Within r2SCAN, an O atom (bonded to 3 Ga and 1 Zn; 3.84 Å from the defect) at an O vacancy (charge +2; the missing O was bonded to 1 In and 2 Ga; nearest metals Ga at 2.1 Å, Ga at 2.3 Å, Ga at 2.5 Å, In at 2.9 Å and Ga at 2.9 Å) in amorphous oxide with a metal composition of In:Ga:Zn = 1:4:1 (remark: not checked against measurements; a learned potential made the glass; without the cell's charged background, about 0.2 eV higher per unit of positive charge; with the core hole its sign may differ) is found to have an initial-state contribution to the O 1s binding energy shift from the average over O atoms in the defect-free film of 0.91 eV and an O 1s binding energy shift in the initial-state approximation, relative to the same atom without the defect of 0.55 eV. gas-phase dissociative ionisation to a cation made up of loosely bound fragments (InH$_{3}$(PH$_{3}$) + e⁻ → InH$_{3}$⁺ + PH$_{3}$ + 2e⁻) was studied in B2GP-PLYP-D3(BJ)//ωB97X-D3(BJ) (remark: not checked against measurements), where its thermochemical threshold at 0 K equals 9.93 eV. C in fcc Cu (at the Σ7 (321)[$\bar{1}$11] STGB) (interstitial, 1.05 solute atoms/nm²) was studied in LAK + Landauer transport (remark: the same calculation in r2SCAN missed its lab check on pure metals' clean boundaries; may not be converged), where its segregation-induced change in GB specific resistance equals 0.12 fΩ m², its RA equals 0.282 fΩ m², its average electron reflection coefficient equals 24.4 % and its specific Landauer conductance (per unit area) equals 0.8634 ×10¹⁵ S/m². The band of the torsion of OH bonded to Si (2 modes per cell) at the reacting site after the step O-H* + Hf(OMe)4 → O-Hf(OMe)3* + MeOH on α-cristobalite SiO2(101) with 4.9 single silanols per nm² (1.6 nm² cell) was studied in rev-vdW-DF2 (remark: such values missed their lab check in r2SCAN+rVV10; the product may have lower forms), where its intensity-weighted average harmonic wavenumber equals 778 1/cm. Within r2SCAN, O$_\text{i}$ migration in TaN [P$\bar{6}$2m] (migration through the N site with O kicking out its occupant, at the energy maximum of the 3D diffusion pathway, O adjacent to 4 Ta and 2 N, off-lattice host N) is found to have a vibrational quantum of O for the lower of two modes orthogonal to the reaction coordinate (rigid host) of 71 meV and a higher vibrational energy ħω of O perpendicular to the migration path (host atoms fixed) of 86 meV. A substrate-free layer, 1.75 nm thick, parallel to the (0001) plane of MoP [P$\bar{6}$m2] (11 atomic layers thick, Mo-terminated top and bottom, top side covered with 5.5 ordered H adatoms per nm²) was studied in PBEsol on rescaled r²SCAN geometries (remark: not checked against measurements), where its adsorption energy per H atom relative to ½ H$_{2}$ (negative = bound, no ZPE) equals -0.97 eV. the gas-phase dissociative ionization e⁻ + GeH(NMe2) → GeH⁺ + NMe2 + 2 e⁻ was studied in ωB97M-V//ωB97X-D3(BJ) (remark: not checked against measurements), where its thermochemical threshold at 0 K equals 10.95 eV. Within r²SCAN+rVV10//rev-vdW-DF2, the surface reaction SiCl$_{3}$I(a) → SiCl$_{2}$I(a) + Cl(a) on the Si termination of HfSi(210) (unit cell axes b < c < a) (remark: not checked against measurements; an adsorbate has partly split) is found to have a ΔE of reaction with adsorbates at infinite separation of -1.07 eV. Cu(SO$_{3}$)(H$_{2}$O)⁻ (aq) (linear, singlet, ligand bound by 1 S; ligand, in any protonation state: sulfite) was studied in ωB97M-V/SMD//B3LYP-D4 with no outer waters, where its E$_{HOMO}$ equals -8.386 eV, its LUMO energy (may be a diffuse state) equals 0.663 eV, its Gibbs energy of solvation in a continuum solvent equals -452.4 kJ/mol and its dipole moment (origin at the center of mass) equals 21.18 D. Within rev-vdW-DF2, NH$_{3}$* → NH$_{2}$* + H* on Ru(0001) precovered with 5.9 NH/nm² (supercell area of 1.02 nm²) (remark: this method missed its lab check on clean surfaces' barriers; any barrier to entering the layer is left out) is found to have a transition-state energy relative to the gas-phase reactant of 0.24 eV. an antipolar o-HfO$_{2}$ (011) film (Pbca, freestanding, 3 cation layers thick) (indexed with a = 10.0 Å, b = 5.2 Å, c = 5.0 Å, no adsorbates) was studied in r²SCAN+rVV10 (remark: not checked against measurements; the film left that phase as it relaxed, and what it became depends on the search; the k-mesh can miss a band edge), where its VBM depth below the mean vacuum level of the two faces equals 7.15 eV, its electron affinity E$_{vac}$ − E$_{C}$ (avg. of both sides) equals 2.82 eV and its computed electronic band gap (counting any surface states) equals 4.3 eV. Within r2SCAN, an O atom (bonded to 2 In and 1 Zn; 3.09 Å from the defect) at an O vacancy holding one H (charge +1; as H on metal; the missing O was bonded to 2 In and 2 Zn; nearest metals Zn at 1.9 Å, In at 2.1 Å, In at 2.5 Å, Zn at 3.0 Å and Ga at 3.4 Å) in amorphous oxide with a metal composition of In:Ga:Zn = 1:1:2 (remark: not checked against measurements; a learned potential made the glass; without the cell's charged background, about 0.2 eV higher per unit of positive charge; with the core hole its sign may differ) is found to have an initial-state contribution to the O 1s binding energy shift from the average over O atoms in the defect-free film of -0.69 eV and an O 1s binding energy shift in the initial-state approximation, relative to the same atom without the defect of -0.07 eV.